TiFeGa$_{5}$ (P4/mmm, #123) was studied in r²SCAN, where its Drude plasma frequency equals 3.41 eV, its root-mean-square Fermi velocity equals 4.39 ×10⁵ m/s, its ρ$_{0}$ × λ equals 19.9 ×10⁻¹⁶ Ω m², its lowest free-carrier plasma energy equals 3.19 eV, its largest principal plasma frequency equals 3.51 eV and its product of bulk resistivity and mean free path (ρ$_{0λ}$) along the optimal axis equals 18.8 ×10⁻¹⁶ Ω m².
Within r²SCAN, Ni$_{3}$IrB$_{2}$ (C2/m, #12) is found to have a Drude plasma frequency of 3.98 eV, a root-mean-square Fermi velocity of 3.93 ×10⁵ m/s, a ρ$_{0}$ × λ of 13.4 ×10⁻¹⁶ Ω m², a lowest free-carrier plasma energy of 2.93 eV, a largest principal plasma frequency of 4.77 eV and a product of bulk resistivity and mean free path (ρ$_{0λ}$) along the optimal axis of 9.67 ×10⁻¹⁶ Ω m².
Within r²SCAN, Ba8Au3N (C222) is found to have a Drude plasma frequency of 1.18 eV, a root-mean-square Fermi velocity of 1.98 ×10⁵ m/s, a ρ$_{0}$ × λ of 77.1 ×10⁻¹⁶ Ω m², a lowest free-carrier plasma energy of 0.96 eV, a largest principal plasma frequency of 1.32 eV and a product of bulk resistivity and mean free path (ρ$_{0λ}$) along the optimal axis of 64.7 ×10⁻¹⁶ Ω m².
Rb$_{2}$CmO$_{3}$ (C2/m, #12) was studied in r²SCAN, where its Drude plasma frequency equals 0.84 eV, its root-mean-square Fermi velocity equals 1.01 ×10⁵ m/s, its ρ$_{0}$ × λ equals 82.4 ×10⁻¹⁶ Ω m², its lowest free-carrier plasma energy equals 0.67 eV, its largest principal plasma frequency equals 0.91 eV and its product of bulk resistivity and mean free path (ρ$_{0λ}$) along the optimal axis equals 71.9 ×10⁻¹⁶ Ω m².
Within r2SCAN+rVV10, NaSn$_{2}$Sb$_{2}$ (R$\bar{3}$m, #166) is found to have a Drude plasma frequency of 2.99 eV, a root-mean-square Fermi velocity of 4.71 ×10⁵ m/s, a ρ$_{0}$ × λ of 28.3 ×10⁻¹⁶ Ω m², a lowest free-carrier plasma energy of 2.46 eV, a largest principal plasma frequency of 3.22 eV and a product of bulk resistivity and mean free path (ρ$_{0λ}$) along the optimal axis of 26.0 ×10⁻¹⁶ Ω m².
Within r²SCAN, SrMgAg$_{2}$Zn$_{2}$ (P$\bar{3}$m1, #164) is found to have a Drude plasma frequency of 5.98 eV, a root-mean-square Fermi velocity of 8.68 ×10⁵ m/s, a ρ$_{0}$ × λ of 12.8 ×10⁻¹⁶ Ω m², a lowest free-carrier plasma energy of 3.91 eV, a largest principal plasma frequency of 6.78 eV and a product of bulk resistivity and mean free path (ρ$_{0λ}$) along the optimal axis of 10.3 ×10⁻¹⁶ Ω m².
PdAu$_{2}$Bi (Pmmn, #59) was studied in r²SCAN, where its Drude plasma frequency equals 4.72 eV, its root-mean-square Fermi velocity equals 7.52 ×10⁵ m/s, its ρ$_{0}$ × λ equals 17.2 ×10⁻¹⁶ Ω m², its lowest free-carrier plasma energy equals 4.05 eV, its largest principal plasma frequency equals 5.30 eV and its product of bulk resistivity and mean free path (ρ$_{0λ}$) along the optimal axis equals 14.3 ×10⁻¹⁶ Ω m².
Within r²SCAN, Ce5Mn2B6 (R-3m) is found to have a Drude plasma frequency of 1.07 eV, a root-mean-square Fermi velocity of 0.89 ×10⁵ m/s, a ρ$_{0}$ × λ of 50.1 ×10⁻¹⁶ Ω m², a lowest free-carrier plasma energy of 0.95 eV, a largest principal plasma frequency of 1.29 eV and a product of bulk resistivity and mean free path (ρ$_{0λ}$) along the optimal axis of 47.7 ×10⁻¹⁶ Ω m².
MgAu$_{5}$Ge (P4/mmm, #123) was studied in r²SCAN, where its Drude plasma frequency equals 6.97 eV, its root-mean-square Fermi velocity equals 10.1 ×10⁵ m/s, its ρ$_{0}$ × λ equals 10.6 ×10⁻¹⁶ Ω m², its lowest free-carrier plasma energy equals 6.62 eV, its largest principal plasma frequency equals 7.14 eV and its product of bulk resistivity and mean free path (ρ$_{0λ}$) along the optimal axis equals 10.2 ×10⁻¹⁶ Ω m².
Within r²SCAN, Sr$_{2}$Au$_{4}$Al$_{3}$Ge (P$\bar{4}$m2, #115) is found to have a Drude plasma frequency of 4.70 eV, a root-mean-square Fermi velocity of 7.11 ×10⁵ m/s, a ρ$_{0}$ × λ of 16.4 ×10⁻¹⁶ Ω m², a lowest free-carrier plasma energy of 1.83 eV, a largest principal plasma frequency of 5.61 eV and a product of bulk resistivity and mean free path (ρ$_{0λ}$) along the optimal axis of 11.6 ×10⁻¹⁶ Ω m².
Within r2SCAN+rVV10, BiHgN (P$\bar{1}$, #2) is found to have a Drude plasma frequency of 4.81 eV, a root-mean-square Fermi velocity of 12.3 ×10⁵ m/s, a ρ$_{0}$ × λ of 27.8 ×10⁻¹⁶ Ω m², a largest principal plasma frequency of 6.18 eV and a product of bulk resistivity and mean free path (ρ$_{0λ}$) along the optimal axis of 17.6 ×10⁻¹⁶ Ω m².
Within r²SCAN, Hf$_{4}$NiCu (P4/mmm, #123) is found to have a Drude plasma frequency of 3.43 eV, a root-mean-square Fermi velocity of 3.63 ×10⁵ m/s, a ρ$_{0}$ × λ of 18.2 ×10⁻¹⁶ Ω m², a lowest free-carrier plasma energy of 2.85 eV, a largest principal plasma frequency of 3.69 eV and a product of bulk resistivity and mean free path (ρ$_{0λ}$) along the optimal axis of 15.1 ×10⁻¹⁶ Ω m².
Within r²SCAN, DyAu3Al7 (R-3c, no. 167) is found to have a Drude plasma frequency of 3.56 eV, a root-mean-square Fermi velocity of 6.98 ×10⁵ m/s, a ρ$_{0}$ × λ of 28.6 ×10⁻¹⁶ Ω m², a lowest free-carrier plasma energy of 2.13 eV, a largest principal plasma frequency of 4.08 eV and a product of bulk resistivity and mean free path (ρ$_{0λ}$) along the optimal axis of 22.3 ×10⁻¹⁶ Ω m².
Ca$_{5}$Rh$_{3}$ (P6$_{3}$/mcm, #193) was studied in r²SCAN, where its Drude plasma frequency equals 2.76 eV, its root-mean-square Fermi velocity equals 3.97 ×10⁵ m/s, its ρ$_{0}$ × λ equals 26.9 ×10⁻¹⁶ Ω m², its lowest free-carrier plasma energy equals 1.55 eV, its largest principal plasma frequency equals 4.25 eV and its product of bulk resistivity and mean free path (ρ$_{0λ}$) along the optimal axis equals 11.8 ×10⁻¹⁶ Ω m².
Within r²SCAN, Zr$_{3}$NiRh$_{2}$Ga$_{3}$ (P$\bar{6}$2m, #189) is found to have a Drude plasma frequency of 3.26 eV, a root-mean-square Fermi velocity of 3.72 ×10⁵ m/s, a ρ$_{0}$ × λ of 18.8 ×10⁻¹⁶ Ω m², a lowest free-carrier plasma energy of 1.72 eV, a largest principal plasma frequency of 5.10 eV and a product of bulk resistivity and mean free path (ρ$_{0λ}$) along the optimal axis of 8.13 ×10⁻¹⁶ Ω m².
Within r²SCAN, HfPd$_{5}$ (Cmmm, #65) is found to have a Drude plasma frequency of 4.18 eV, a root-mean-square Fermi velocity of 6.16 ×10⁵ m/s, a ρ$_{0}$ × λ of 18.4 ×10⁻¹⁶ Ω m², a lowest free-carrier plasma energy of 3.86 eV, a largest principal plasma frequency of 4.39 eV and a product of bulk resistivity and mean free path (ρ$_{0λ}$) along the optimal axis of 17.2 ×10⁻¹⁶ Ω m².
Within r²SCAN, Sc$_{10}$Ge$_{3}$Sb$_{3}$ (P$\bar{6}$2m, #189) is found to have a Drude plasma frequency of 2.07 eV, a root-mean-square Fermi velocity of 2.21 ×10⁵ m/s, a ρ$_{0}$ × λ of 27.0 ×10⁻¹⁶ Ω m², a lowest free-carrier plasma energy of 2.03 eV, a largest principal plasma frequency of 2.09 eV and a product of bulk resistivity and mean free path (ρ$_{0λ}$) along the optimal axis of 26.6 ×10⁻¹⁶ Ω m².
CaPdGe (Pnma, #62) was studied in r²SCAN, where its Drude plasma frequency equals 3.96 eV, its root-mean-square Fermi velocity equals 4.92 ×10⁵ m/s, its ρ$_{0}$ × λ equals 16.9 ×10⁻¹⁶ Ω m², its lowest free-carrier plasma energy equals 3.38 eV, its largest principal plasma frequency equals 4.43 eV and its product of bulk resistivity and mean free path (ρ$_{0λ}$) along the optimal axis equals 13.5 ×10⁻¹⁶ Ω m².
Within r²SCAN, Y$_{4}$RuGa (C2/c, #15) is found to have a Drude plasma frequency of 2.07 eV, a root-mean-square Fermi velocity of 2.31 ×10⁵ m/s, a ρ$_{0}$ × λ of 28.3 ×10⁻¹⁶ Ω m², a lowest free-carrier plasma energy of 1.72 eV, a largest principal plasma frequency of 2.35 eV and a product of bulk resistivity and mean free path (ρ$_{0λ}$) along the optimal axis of 22.9 ×10⁻¹⁶ Ω m².
Ca$_{3}$BiTe$_{4}$ (I4/mmm, #139) was studied in r2SCAN+rVV10, where its Drude plasma frequency equals 4.26 eV, its root-mean-square Fermi velocity equals 14.7 ×10⁵ m/s, its ρ$_{0}$ × λ equals 39.6 ×10⁻¹⁶ Ω m², its lowest free-carrier plasma energy equals 0.22 eV, its largest principal plasma frequency equals 5.22 eV and its product of bulk resistivity and mean free path (ρ$_{0λ}$) along the optimal axis equals 26.4 ×10⁻¹⁶ Ω m².
Within r²SCAN, CaMg2AgAu4 (R-3m) is found to have a Drude plasma frequency of 5.76 eV, a root-mean-square Fermi velocity of 8.82 ×10⁵ m/s, a ρ$_{0}$ × λ of 13.8 ×10⁻¹⁶ Ω m², a lowest free-carrier plasma energy of 4.68 eV, a largest principal plasma frequency of 6.23 eV and a product of bulk resistivity and mean free path (ρ$_{0λ}$) along the optimal axis of 12.0 ×10⁻¹⁶ Ω m².
Y$_{2}$Ir$_{2}$Al$_{3}$ (C2/m, #12) was studied in r²SCAN, where its Drude plasma frequency equals 3.90 eV, its root-mean-square Fermi velocity equals 4.93 ×10⁵ m/s, its ρ$_{0}$ × λ equals 17.6 ×10⁻¹⁶ Ω m², its lowest free-carrier plasma energy equals 3.19 eV, its largest principal plasma frequency equals 4.71 eV and its product of bulk resistivity and mean free path (ρ$_{0λ}$) along the optimal axis equals 13.7 ×10⁻¹⁶ Ω m².
Within r2SCAN+rVV10, CaInSnBi (Pmmm, #47) is found to have a Drude plasma frequency of 6.99 eV, a root-mean-square Fermi velocity of 10.7 ×10⁵ m/s, a ρ$_{0}$ × λ of 11.5 ×10⁻¹⁶ Ω m², a lowest free-carrier plasma energy of 5.93 eV, a largest principal plasma frequency of 7.69 eV and a product of bulk resistivity and mean free path (ρ$_{0λ}$) along the optimal axis of 10.2 ×10⁻¹⁶ Ω m².
FePt4CuGa2 (P4/mmm) was studied in r²SCAN, where its Drude plasma frequency equals 6.29 eV, its root-mean-square Fermi velocity equals 7.76 ×10⁵ m/s, its ρ$_{0}$ × λ equals 11.0 ×10⁻¹⁶ Ω m², its lowest free-carrier plasma energy equals 4.79 eV, its largest principal plasma frequency equals 6.91 eV and its product of bulk resistivity and mean free path (ρ$_{0λ}$) along the optimal axis equals 9.12 ×10⁻¹⁶ Ω m².
Within r²SCAN, NbVB3 (Cmcm) is found to have a Drude plasma frequency of 4.77 eV, a root-mean-square Fermi velocity of 4.65 ×10⁵ m/s, a ρ$_{0}$ × λ of 10.8 ×10⁻¹⁶ Ω m², a lowest free-carrier plasma energy of 4.25 eV, a largest principal plasma frequency of 5.31 eV and a product of bulk resistivity and mean free path (ρ$_{0λ}$) along the optimal axis of 8.88 ×10⁻¹⁶ Ω m².
CaLa$_{4}$Ga$_{5}$ (P4/mmm, #123) was studied in r²SCAN, where its Drude plasma frequency equals 3.58 eV, its root-mean-square Fermi velocity equals 5.30 ×10⁵ m/s, its ρ$_{0}$ × λ equals 23.3 ×10⁻¹⁶ Ω m², its lowest free-carrier plasma energy equals 3.14 eV, its largest principal plasma frequency equals 3.78 eV and its product of bulk resistivity and mean free path (ρ$_{0λ}$) along the optimal axis equals 20.1 ×10⁻¹⁶ Ω m².
Sc$_{2}$CrZrS$_{6}$ (R3, #146) was studied in r²SCAN, where its Drude plasma frequency equals 1.36 eV, its root-mean-square Fermi velocity equals 2.20 ×10⁵ m/s, its ρ$_{0}$ × λ equals 62.0 ×10⁻¹⁶ Ω m², its lowest free-carrier plasma energy equals 1.22 eV, its largest principal plasma frequency equals 1.59 eV and its product of bulk resistivity and mean free path (ρ$_{0λ}$) along the optimal axis equals 46.2 ×10⁻¹⁶ Ω m².
ZnGaAl3 (P21/m) was studied in r²SCAN, where its Drude plasma frequency equals 9.67 eV, its root-mean-square Fermi velocity equals 12.5 ×10⁵ m/s, its ρ$_{0}$ × λ equals 6.94 ×10⁻¹⁶ Ω m², its lowest free-carrier plasma energy equals 8.52 eV, its largest principal plasma frequency equals 10.33 eV and its product of bulk resistivity and mean free path (ρ$_{0λ}$) along the optimal axis equals 6.14 ×10⁻¹⁶ Ω m².
Within r²SCAN, ScCoAs (P2$_{1}$/m, #11) is found to have a Drude plasma frequency of 1.57 eV, a root-mean-square Fermi velocity of 1.75 ×10⁵ m/s, a ρ$_{0}$ × λ of 40.2 ×10⁻¹⁶ Ω m², a lowest free-carrier plasma energy of 0.82 eV, a largest principal plasma frequency of 2.23 eV and a product of bulk resistivity and mean free path (ρ$_{0λ}$) along the optimal axis of 22.3 ×10⁻¹⁶ Ω m².
Within r2SCAN+rVV10, La2ZnP (Cmcm) is found to have a Drude plasma frequency of 2.57 eV, a root-mean-square Fermi velocity of 3.01 ×10⁵ m/s, a ρ$_{0}$ × λ of 24.9 ×10⁻¹⁶ Ω m², a lowest free-carrier plasma energy of 1.04 eV, a largest principal plasma frequency of 3.12 eV and a product of bulk resistivity and mean free path (ρ$_{0λ}$) along the optimal axis of 17.8 ×10⁻¹⁶ Ω m².
Within r²SCAN, CaCoGa$_{3}$ (C2/m, #12) is found to have a Drude plasma frequency of 3.14 eV, a root-mean-square Fermi velocity of 4.85 ×10⁵ m/s, a ρ$_{0}$ × λ of 27.0 ×10⁻¹⁶ Ω m², a lowest free-carrier plasma energy of 2.65 eV, a largest principal plasma frequency of 3.40 eV and a product of bulk resistivity and mean free path (ρ$_{0λ}$) along the optimal axis of 22.9 ×10⁻¹⁶ Ω m².
Sr$_{6}$NiAg (P$\bar{3}$1c, #163) was studied in r²SCAN, where its Drude plasma frequency equals 1.78 eV, its root-mean-square Fermi velocity equals 2.97 ×10⁵ m/s, its ρ$_{0}$ × λ equals 51.7 ×10⁻¹⁶ Ω m², its lowest free-carrier plasma energy equals 1.70 eV, its largest principal plasma frequency equals 1.93 eV and its product of bulk resistivity and mean free path (ρ$_{0λ}$) along the optimal axis equals 43.9 ×10⁻¹⁶ Ω m².